DFT results

According to PBE0-D3(BJ) on r²SCAN+rVV10 geometries, the reaction Si-Si + H2S → Si-SH + H-Si of one molecule with one Si-Si bond in hydrogenated amorphous silicon, with 10% H (modelled as H12Si108) (at one 2.41 Å bond picked as typical, with the attacked Si bonded to 4 Si, and the leaving Si to 4 Si at angles of 90°, 107° and 118° to the bond) (remark: a learned potential made the glass) has a theoretical band gap at Γ of the host cell before the molecule is added of 2.44 eV, a theoretical reactant-state energy gap of the cell at the Gamma point (molecule alongside) of 2.45 eV, a theoretical supercell bandgap at the Γ point in the transition state of 2.00 eV and a theoretical Γ–Γ gap of the periodic cell in the product configuration of 2.45 eV.

At the PBE0-D3(BJ) on r²SCAN+rVV10 geometries level, the reaction Zn-O + H2 → Zn-H + H-O of one molecule with one Zn-O bond in InGaZnO₄ (amorphous) (attack on Zn with 4 O ligands, at one bond of length 1.97 Å selected for a low TS, leaving O attached to 2 Zn and 2 In at 84°, 113° and 166° relative to the bond) (remark: a learned potential made the glass) shows a theoretical band gap at Γ of the host cell before the molecule is added of 3.34 eV and a theoretical reactant-state energy gap of the cell at the Gamma point (molecule alongside) of 3.40 eV.

At the PBE0-D3(BJ) on r²SCAN+rVV10 geometries level, the reaction C=C + NH3 → C(NH2)-CH of one molecule with one C=C bond in a-C:H with a hydrogen content of 36 at.% (simulation cell C₉₆H₅₄) (at one 1.34 Å bond picked as typical, with the attacked C bonded to 1 H and 2 C, and the double bond's other C to 3 C at angles of 117° and 126° to the bond) (remark: the glass is a bond-switching model) shows a theoretical band gap at Γ of the host cell before the molecule is added of 3.67 eV, a theoretical reactant-state energy gap of the cell at the Gamma point (molecule alongside) of 3.78 eV, a theoretical supercell bandgap at the Γ point in the transition state of 2.55 eV and a theoretical Γ–Γ gap of the periodic cell in the product configuration of 3.81 eV.

According to PBE0-D3(BJ) on r²SCAN+rVV10 geometries, the reaction Ge-O + HBr → Ge-Br + H-O of one molecule with one Ge-O bond in amorphous GeO2 (at one 1.74 Å bond picked for a low transition state, with the attacked Ge bonded to 4 O, and the leaving O to 2 Ge at an angle of 131° to the bond) (remark: a learned potential made the glass) has a theoretical band gap at Γ of the host cell before the molecule is added of 5.71 eV and a theoretical reactant-state energy gap of the cell at the Gamma point (molecule alongside) of 4.63 eV.

According to PBE0-D3(BJ) on r²SCAN+rVV10 geometries, the reaction Si-O + HF → Si-F + H-O of one molecule with one Si-O bond in Na₂Si₂O₅ (amorphous) (attack on Si with 4 O ligands, at one bond of length 1.57 Å selected for a low TS, leaving O attached to 1 Si and 3 Na at 99°, 101° and 116° relative to the bond) (remark: a learned potential made the glass) has a theoretical band gap at Γ of the host cell before the molecule is added of 6.20 eV.

At the r²SCAN+rVV10 level, the reaction Si-O + NH3 → Si-NH2 + H-O of one molecule with one Si-O bond in amorphous HfSiO4 (at one 1.62 Å bond picked as typical, with the attacked Si bonded to 4 O, and the leaving O to 2 Si at an angle of 133° to the bond) (remark: a learned potential made the glass) shows a theoretical band gap at Γ of the host cell before the molecule is added of 4.64 eV and a theoretical reactant-state energy gap of the cell at the Gamma point (molecule alongside) of 4.51 eV.

At the PBE0-D3(BJ) on r²SCAN+rVV10 geometries level, the reaction P-O + CH3OH → P-OCH3 + H-O of one molecule with one P-O bond in phosphosilicate glass with one P to eight Si (modelled as Si32P4O74) (at one 1.56 Å bond picked as typical, with the attacked P bonded to 4 O, and the leaving O to 1 P and 1 Si at an angle of 144° to the bond) (remark: the glass is a bond-switching model) shows a theoretical band gap at Γ of the host cell before the molecule is added of 7.93 eV, a theoretical reactant-state energy gap of the cell at the Gamma point (molecule alongside) of 6.56 eV and a theoretical Γ–Γ gap of the periodic cell in the product configuration of 7.88 eV.

According to r²SCAN+rVV10, the reaction Si-O + HCl → Si-Cl + H-O of one molecule with one Si-O bond in BSG oxide with a 4:15 B-to-Si atomic ratio (simulation cell Si₃₀B₈O₇₂) (single 1.62 Å bond picked for low TS energy, attacked Si 4-fold coordinated by O, leaving O 2-fold coordinated by Si, bond angle at that O 127°) (remark: the glass is a bond-switching model) has a theoretical band gap at Γ of the host cell before the molecule is added of 6.21 eV, a theoretical reactant-state energy gap of the cell at the Gamma point (molecule alongside) of 6.17 eV, a theoretical supercell bandgap at the Γ point in the transition state of 5.23 eV and a theoretical Γ–Γ gap of the periodic cell in the product configuration of 5.98 eV.

According to PBE0-D3(BJ) on r²SCAN+rVV10 geometries, the reaction Si-Si + H2S → Si-SH + H-Si of one molecule with one Si-Si bond in hydrogenated amorphous silicon carbide (SiC:H) with 42% H (modelled as Si40C44H60) (at one 2.31 Å bond picked as typical, with the attacked Si bonded to 1 H, 2 C and 1 Si, and the leaving Si to 2 C and 2 Si at angles of 103°, 113° and 114° to the bond) (remark: the glass is a bond-switching model) has a theoretical band gap at Γ of the host cell before the molecule is added of 4.35 eV, a theoretical reactant-state energy gap of the cell at the Gamma point (molecule alongside) of 4.33 eV, a theoretical supercell bandgap at the Γ point in the transition state of 3.65 eV and a theoretical Γ–Γ gap of the periodic cell in the product configuration of 4.36 eV.

At the PBE0-D3(BJ) on r²SCAN+rVV10 geometries level, the reaction Si-O + H2S → Si-SH + H-O of one molecule with one Si-O bond in Si₂₈B₆P₄O₇₅ glass (a borophosphosilicate with Si, B and P in the atomic proportions 14:3:2) (one typical bond, r = 1.62 Å, θ(Si–O–Si) = 136°, nearest neighbors of attacked Si: 4 O, of leaving O: 2 Si) (remark: the glass is a bond-switching model) shows a theoretical band gap at Γ of the host cell before the molecule is added of 7.73 eV, a theoretical reactant-state energy gap of the cell at the Gamma point (molecule alongside) of 6.45 eV, a theoretical supercell bandgap at the Γ point in the transition state of 6.92 eV and a theoretical Γ–Γ gap of the periodic cell in the product configuration of 6.27 eV.

At the PBE0-D3(BJ) on r²SCAN+rVV10 geometries level, the reaction Zr-O + H2S → Zr-SH + H-O of one molecule with one Zr-O bond in ZrO₂ (amorphous) (one typical bond, r = 2.18 Å, θ(Zr–O–Zr) = 102°/103° to it, nearest neighbors of attacked Zr: 7 O, of leaving O: 3 Zr) (remark: a learned potential made the glass; the attacked bond doesn't fully break; a higher saddle may lie on the way) shows a theoretical supercell bandgap at the Γ point in the transition state of 5.64 eV.

At the PBE0-D3(BJ) on r²SCAN+rVV10 geometries level, the reaction Ge-Se + NH3 → Ge-NH2 + H-Se of one molecule with one Ge-Se bond in GeSe₂ (amorphous) (single 2.4 Å bond picked for low TS energy, attacked Ge 4-fold coordinated by Se, leaving Se 2-fold coordinated by Ge, bond angle at that Se 79°) (remark: a learned potential made the glass) shows a theoretical band gap at Γ of the host cell before the molecule is added of 2.39 eV, a theoretical reactant-state energy gap of the cell at the Gamma point (molecule alongside) of 2.37 eV and a theoretical Γ–Γ gap of the periodic cell in the product configuration of 2.39 eV.

At the PBE0-D3(BJ) on r²SCAN+rVV10 geometries level, the reaction B-N + HBr → B-Br + H-N of one molecule with one B-N bond in amorphous sp² network of BN (one typical bond, r = 1.46 Å, θ(B–N–B) = 121°/129° to it, nearest neighbors of attacked B: 3 N, of leaving N: 3 B) (remark: the glass is a bond-switching model) shows a theoretical band gap at Γ of the host cell before the molecule is added of 4.21 eV.

At the PBE0-D3(BJ) on r²SCAN+rVV10 geometries level, the reaction Ga-O + H2S → Ga-SH + H-O of one molecule with one Ga-O bond in amorphous Ga2O3 (at one 1.79 Å bond picked for a low transition state and for a low product, with the attacked Ga bonded to 4 O, and the leaving O to 2 Ga at an angle of 103° to the bond) (remark: a learned potential made the glass) shows a theoretical band gap at Γ of the host cell before the molecule is added of 4.58 eV and a theoretical reactant-state energy gap of the cell at the Gamma point (molecule alongside) of 3.87 eV.

At the PBE0-D3(BJ) on r²SCAN+rVV10 geometries level, the reaction B-N + HBr → B-Br + H-N of one molecule with one B-N bond in amorphous SiBCN with 8% H (modelled as Si28B24N54C8H10) (at one 1.47 Å bond picked for a low product, with the attacked B bonded to 3 N, and the leaving N to 3 B at angles of 96° and 118° to the bond) (remark: the glass is a bond-switching model; this glass's gap and easiest reactions may be those of defects; the attacked bond doesn't fully break) shows a theoretical supercell bandgap at the Γ point in the transition state of 4.08 eV and a theoretical Γ–Γ gap of the periodic cell in the product configuration of 4.08 eV.

At the PBE0-D3(BJ) on r²SCAN+rVV10 geometries level, the reaction Si-H + HCl → Si-Cl + H2 of one molecule with one Si-H bond in amorphous hydrogenated silicon carbonitride (a-SiCN:H) containing 21 at.% hydrogen (Si₄₆N₃₂C₂₆H₂₈ model) (cleavage of one 1.49 Å bond chosen for a low-lying transition state, between an attacked Si bonded to 1 H and 3 C and a leaving H bonded to 1 Si) (remark: the glass is a bond-switching model; this glass's gap and easiest reactions may be those of defects) shows a theoretical band gap at Γ of the host cell before the molecule is added of 4.65 eV, a theoretical reactant-state energy gap of the cell at the Gamma point (molecule alongside) of 4.64 eV, a theoretical supercell bandgap at the Γ point in the transition state of 4.49 eV and a theoretical Γ–Γ gap of the periodic cell in the product configuration of 4.63 eV.

According to PBE0-D3(BJ) on r²SCAN+rVV10 geometries, the reaction La-O + HCl → La-Cl + H-O of one molecule with one La-O bond in La₂O₃ (amorphous) (at one 2.82 Å bond picked as typical, with the attacked La bonded to 6 O, and the leaving O to 5 La at angles of 81°, 85°, 93° and 175° to the bond) (remark: a learned potential made the glass) has a theoretical band gap at Γ of the host cell before the molecule is added of 5.51 eV.

At the r²SCAN+rVV10 level, the reaction Si-O + HCl → Si-Cl + H-O of one molecule with one Si-O bond in La₂Si₂O₇ (amorphous) (for a representative 1.69 Å bond between the Si under attack (bound to 4 O) and the leaving-group O (bound to 2 Si and 1 La, at 90° and 135° to the bond)) (remark: a learned potential made the glass) shows a theoretical band gap at Γ of the host cell before the molecule is added of 4.51 eV, a theoretical reactant-state energy gap of the cell at the Gamma point (molecule alongside) of 4.01 eV and a theoretical Γ–Γ gap of the periodic cell in the product configuration of 3.95 eV.

At the PBE0-D3(BJ) on r²SCAN+rVV10 geometries level, the reaction Si-O + NH3 → Si-NH2 + H-O of one molecule with one Si-O bond in Hf₂Si₂O₅N₂ (amorphous) (at a single typical bond 1.59 Å long, where the attacked silicon has 4 Si–O bonds and the leaving oxygen has 1 O–Si and 1 O–Hf bonds 129° apart) (remark: a learned potential made the glass; the highest of 2 saddles; a higher saddle may lie on the way) shows a theoretical supercell bandgap at the Γ point in the transition state of 5.29 eV.

At the r²SCAN+rVV10 level, the reaction Si-O + NH3 → Si-NH2 + H-O of one molecule with one Si-O bond in Y₂Si₂O₇ (amorphous) (for a representative 1.64 Å bond between the Si under attack (bound to 4 O) and the leaving-group O (bound to 2 Si and 1 Y, at 101° and 121° to the bond)) (remark: a learned potential made the glass) shows a theoretical band gap at Γ of the host cell before the molecule is added of 4.72 eV, a theoretical reactant-state energy gap of the cell at the Gamma point (molecule alongside) of 4.75 eV and a theoretical Γ–Γ gap of the periodic cell in the product configuration of 4.64 eV.

According to PBE0-D3(BJ) on r²SCAN+rVV10 geometries, the reaction La-O + HBr → La-Br + H-O of one molecule with one La-O bond in amorphous LaAlO3 (at one 2.45 Å bond picked for a low transition state, with the attacked La bonded to 7 O, and the leaving O to 1 Al and 2 La at angles of 96° and 122° to the bond) (remark: a learned potential made the glass; the molecule falls apart with no barrier; the attacked bond doesn't fully break) has a theoretical Γ–Γ gap of the periodic cell in the product configuration of 5.94 eV.

At the PBE0-D3(BJ) on r²SCAN+rVV10 geometries level, the reaction Zn-O + H2 → Zn-H + H-O of one molecule with one Zn-O bond in Zn₂SiO₄ (amorphous) (one scissile bond of 3.4 Å picked for a low-energy TS, attacked Zn centre bearing 3 O, departing O bearing 1 Si and 1 Zn at 107° and 120° to the scissile bond) (remark: a learned potential made the glass) shows a theoretical band gap at Γ of the host cell before the molecule is added of 4.72 eV and a theoretical reactant-state energy gap of the cell at the Gamma point (molecule alongside) of 4.82 eV.

At the PBE0-D3(BJ) on r²SCAN+rVV10 geometries level, the reaction In-O + CH3OH → In-OCH3 + H-O of one molecule with one In-O bond in In₂O₃ (amorphous) (one typical bond, r = 2.05 Å, θ(In–O–In) = 102°/130° to it, nearest neighbors of attacked In: 6 O, of leaving O: 3 In) (remark: a learned potential made the glass) shows a theoretical band gap at Γ of the host cell before the molecule is added of 2.84 eV.

According to PBE0-D3(BJ) on r²SCAN+rVV10 geometries, the reaction Ge-Ge + H2 → Ge-H + H-Ge of one molecule with one Ge-Ge bond in GeSe (amorphous) (local geometry of one site picked for a low-lying saddle point: 2.65 Å bond from the attacked Ge (bound to 2 Se, 2 Ge) to the leaving Ge (bound to 2 Se, 2 Ge, angles to the bond 92°, 114° and 116°)) (remark: a learned potential made the glass) has a theoretical band gap at Γ of the host cell before the molecule is added of 1.99 eV, a theoretical reactant-state energy gap of the cell at the Gamma point (molecule alongside) of 1.98 eV, a theoretical supercell bandgap at the Γ point in the transition state of 1.91 eV and a theoretical Γ–Γ gap of the periodic cell in the product configuration of 2.04 eV.